Calculations on a neutral Ge-on-Sn antisite (site 2 of 2) in SnGe2 (space group P3m1) (24-atom cell, Ge-rich) with SCAN (remark: doubtful: it includes the strain energy of another functional's geometry) yield a defect formation energy of 0.34 eV.

With PET-OMat-S (machine-learned potential), we obtain for H_i⁰ in NaFeAs (space group P4/nmm, tetragonal) (24-atom supercell, referenced to the pure elements) a defect formation energy of 0.46 eV.

Calculations on V_S⁰ in Mo2SSeTe2 (space group P3m1, trigonal) (24-atom supercell, referenced to the pure elements) with PET-OMat-S+D3(BJ) (machine-learned potential) yield a defect formation energy of 3.73 eV.

Calculations on V_Fe⁰ in frohbergite (FeTe2) (Te-rich environment, 24 atoms per supercell) with r2SCAN meta-GGA yield a defect formation energy of 0.97 eV.

Calculations on V_Ge⁰ (site 1 of 5) in ordered Ge0.8Si0.2 (space group I-4m2, tetragonal) (Si-rich environment, 50 atoms per supercell) with optB88-vdW (remark: doubtful: it includes the strain energy of another functional's geometry) yield a defect formation energy of 2.93 eV.

With MACE-MPA-0 (machine-learned potential), we obtain for S_i⁰ in zinc blende CdS (space group F-43m, cubic) (S-rich environment, 32 atoms per supercell) a defect formation energy of 1.46 eV.

Calculations on a neutral O vacancy (next to 1 Mg and 2 Mo) in Mg2Mo3O8 (space group P63mc) (26-atom cell, from the pure elements) with DFT (PBEsol) yield a defect formation energy of 5.22 eV.

Calculations on a neutral Se-on-Mo antisite in WMoSe4 (space group P-6m2) (24-atom cell, from the pure elements) with PBE+D3(BJ) yield a defect formation energy of 5.09 eV.

Calculations on O_i⁰ in Zr3O (space group P6322, hexagonal) (Zr-rich environment, 24 atoms per supercell) with DFT (PBE) (remark: doubtful: it includes the strain energy of another functional's geometry) yield a defect formation energy of 0.31 eV.

With DFT (PBEsol), we obtain for V_W⁰ (next to 5 S and 1 Se) in a sheet of W3S5Se (27-atom supercell, referenced to the pure elements) a defect formation energy of 6.77 eV.

With SevenNet-0 (machine-learned potential), we obtain for V_Ti⁰ in WTiC2 (space group R-3m, rhombohedral) (28-atom supercell, referenced to the pure elements) a defect formation energy of 5.44 eV.

Calculations on V_N⁰ in Ti2CN (space group R-3m, rhombohedral) (28-atom supercell, referenced to the pure elements) with DFT (PBEsol) yield a defect formation energy of 2.63 eV.

Calculations on B_i⁰ in VPt3 (space group Pm-3m, cubic) (Pt-rich environment, 32 atoms per supercell) with SevenNet-0 (machine-learned potential) yield a defect formation energy of 0.49 eV.

With DFT (PBE), we obtain for V_Sr⁰ in SrCaSi (space group Pnma, orthorhombic) (24-atom supercell, referenced to the pure elements) (remark: doubtful: it includes the strain energy of another functional's geometry) a defect formation energy of 2.95 eV.

With DFT-LDA, we obtain for Sn_Si⁰ (site 4 of 4) in ordered Sn0.1Si0.4Ge0.5 (space group Cm, monoclinic) (30-atom supercell, referenced to the pure elements) (remark: doubtful: it includes the strain energy of another functional's geometry) a defect formation energy of 0.05 eV.

With PET-MAD-S 1.6 (machine-learned potential), we obtain for V_Nb⁰ in NbMoS4 (space group P-6m2, hexagonal) (24-atom supercell, referenced to the pure elements) (remark: doubtful: it includes the strain energy of another functional's geometry) a defect formation energy of 5.84 eV.